{"formula": "KNa2TlBrCl3", "sg": "Pm", "xc": "PBEsol+D3(BJ)", "remark": "doubtful: it includes the strain energy of another functional's geometry", "energy of mixing from KNa2TlCl4 and KNa2TlBr4 in the P2/m structure [meV/atom]": 2.835}